DFT results

Nb4W5 in I4/mmm was studied in DFT-PBEsol, where its N(E) within ~0.2 eV of E<sub>F</sub> equals 0.562 states/eV per atom.
The (100) face of tetragonal Ti<sub>3</sub>In in I4/mmm (4.0 Å film) was studied in vdW-DF3-opt2, where its N(E) within ~0.2 eV of E<sub>F</sub> equals 1.493 states/eV per atom.
Within hybrid DFT (HSE06), orthorhombic Mo<sub>2</sub>CoB<sub>2</sub> in Immm is found to have a N(E) within ~0.2 eV of E<sub>F</sub> of 0.413 states/eV per atom.
Within DFT-PBEsol, the (110) surface of Mg3Y2 in P4/mmm (5.3 Å film) is found to have a N(E) within ~0.2 eV of E<sub>F</sub> of 1.013 states/eV per atom.
Within WC, the (010) face of orthorhombic Au<sub>3</sub>Cu<sub>2</sub>In in Cmmm (19.4 Å film) is found to have a N(E) within ~0.2 eV of E<sub>F</sub> of 0.310 states/eV per atom.
Within DFT (r2SCAN), the (11-20) surface of TaWN2 in P3m1 (6.0 Å film) (remark: doubtful: the cells may differ in a second way, such as a distortion that only some of them made, so their differences needn't come from the stated change) is found to have a N(E) within ~0.2 eV of E<sub>F</sub> of 0.377 states/eV per atom.
Within DFT (LDA), the (0001) surface of VRh3 in P63/mmc (10.7 Å film) is found to have a N(E) within ~0.2 eV of E<sub>F</sub> of 1.136 states/eV per atom.
The (100) face of tetragonal CoPdNi<sub>2</sub> in I-4m2 (5.4 Å film) was studied in rMS-RPBEl (remark: doubtful), where its N(E) within ~0.2 eV of E<sub>F</sub> equals 1.000 states/eV per atom and its spin polarization near E<sub>F</sub> equals -68.67 %.
The (100) face of tetragonal TaCo<sub>3</sub> in I4/mmm (7.2 Å film) was studied in DFT-PBEsol, where its N(E) within ~0.2 eV of E<sub>F</sub> equals 1.298 states/eV per atom, its spin polarization near E<sub>F</sub> equals -47.18 % and its maximum site-projected spin moment equals 1.549 μ_B.
Within DFT (r2SCAN), the (0001) face of hexagonal V<sub>3</sub>Se<sub>4</sub> in P6<sub>3</sub>/m (5.0 Å film) is found to have a N(E) within ~0.2 eV of E<sub>F</sub> of 0.584 states/eV per atom.
The (100) face of orthorhombic perovskite sodium iron trifluoride (11.3 Å film) was studied in DFT-PBEsol, where its N(E) within ~0.2 eV of E<sub>F</sub> equals 0.565 states/eV per atom, its spin polarization near E<sub>F</sub> equals -100 % and its maximum site-projected spin moment equals 3.497 μ_B.
Within DFT (r2SCAN), the (10-10) face of layered LiMoO<sub>2</sub> in R-3m (5.6 Å film) is found to have a N(E) within ~0.2 eV of E<sub>F</sub> of 0.293 states/eV per atom.
Within DFT (LDA), ZnGa4Al5 in P2/m is found to have a N(E) within ~0.2 eV of E<sub>F</sub> of 0.405 states/eV per atom.
The (001) surface of TaNi4P2 in P42/mnm (5.2 Å film) was studied in r²SCAN+rVV10, where its N(E) within ~0.2 eV of E<sub>F</sub> equals 0.844 states/eV per atom.
Within DFT-PBEsol, tetragonal Ta<sub>4</sub>Mo in I4/m is found to have a N(E) within ~0.2 eV of E<sub>F</sub> of 1.048 states/eV per atom, a Hill-averaged shear modulus G<sub>H</sub> of 71.94 GPa, an E<sub>Hill</sub> of 194.5 GPa, an elastic stiffness constant C<sub>11</sub> of 317.1 GPa, an elastic stiffness constant C<sub>12</sub> of 166.9 GPa and an elastic stiffness constant C<sub>13</sub> of 171.6 GPa.
The (311) face of cubic Pd<sub>3</sub>In in Pm-3m (6.0 Å film) was studied in hybrid DFT (HSE06), where its N(E) within ~0.2 eV of E<sub>F</sub> equals 0.297 states/eV per atom.
Zr4InSiC2 in P-6m2 was studied in DFT (r2SCAN), where its N(E) within ~0.2 eV of E<sub>F</sub> equals 0.359 states/eV per atom.
Within DFT (r2SCAN), rhombohedral Co<sub>3</sub>Zn<sub>2</sub>Ge<sub>2</sub> in R-3m is found to have a N(E) within ~0.2 eV of E<sub>F</sub> of 0.631 states/eV per atom.
Within hybrid DFT (HSE06), the (100) face of orthorhombic SrMgAg in Pnma (7.7 Å film) (remark: doubtful) is found to have a N(E) within ~0.2 eV of E<sub>F</sub> of 0.438 states/eV per atom.
rhombohedral RuIr<sub>3</sub> in R-3m was studied in BLYP, where its N(E) within ~0.2 eV of E<sub>F</sub> equals 0.939 states/eV per atom and its mean carrier speed at the Fermi energy equals 6.424 10⁵ m/s.
Within r²SCAN+SOC, the (10-10) face of trigonal ZrNiAuAl in P-3m1 (7.4 Å film) is found to have a N(E) within ~0.2 eV of E<sub>F</sub> of 0.677 states/eV per atom.
The (100) surface of Ru2CoAl3 in P4/nmm (4.1 Å film) was studied in DFT (r2SCAN), where its N(E) within ~0.2 eV of E<sub>F</sub> equals 0.843 states/eV per atom, its spin polarization near E<sub>F</sub> equals -17.08 % and its maximum site-projected spin moment equals 1.588 μ_B.
Within HSE12, the (11-20) face of hexagonal InSn in P-6m2 (9.7 Å film) (remark: doubtful) is found to have a N(E) within ~0.2 eV of E<sub>F</sub> of 0.479 states/eV per atom.
The (100) surface of Ag7Al in I4/mmm (4.0 Å film) was studied in HSEsol, where its N(E) within ~0.2 eV of E<sub>F</sub> equals 0.293 states/eV per atom.
Within DFT-PBEsol, the (100) face of orthorhombic HfWO<sub>4</sub> in Cmmm (6.8 Å film) is found to have a N(E) within ~0.2 eV of E<sub>F</sub> of 0.358 states/eV per atom.
The (100) face of tetragonal Y<sub>2</sub>Pd<sub>2</sub>In in P4/mbm (15.3 Å film) was studied in DFT-PBEsol, where its N(E) within ~0.2 eV of E<sub>F</sub> equals 0.614 states/eV per atom.
The (11-20) surface of BaLaAu4 in P6/mmm (7.1 Å film) was studied in DFT (r2SCAN) (remark: doubtful), where its N(E) within ~0.2 eV of E<sub>F</sub> equals 0.481 states/eV per atom.
Within DFT (r2SCAN), the (100) face of tetragonal CaMgGa<sub>2</sub>Al in I-4m2 (4.2 Å film) is found to have a N(E) within ~0.2 eV of E<sub>F</sub> of 0.419 states/eV per atom.
The (111) face of cubic Mg<sub>2</sub>Rh<sub>6</sub>C in Fm-3m (18.1 Å film) was studied in hybrid DFT (HSE06), where its N(E) within ~0.2 eV of E<sub>F</sub> equals 0.539 states/eV per atom.
Within DFT-PBEsol, a 2D form of monoclinic CoPtSe<sub>4</sub> in P2/m (1 layer) is found to have a N(E) within ~0.2 eV of E<sub>F</sub> of 0.816 states/eV per atom.
The (010) surface of Hf3Rh2PdGaAl2 in Amm2 (12.4 Å film) was studied in r²SCAN+D3(BJ)-ATM+SOC, where its N(E) within ~0.2 eV of E<sub>F</sub> equals 0.625 states/eV per atom.
Within DFT (LDA), a sheet of TiS2 in P63mc (5 layers) is found to have a N(E) within ~0.2 eV of E<sub>F</sub> of 0.206 states/eV per atom.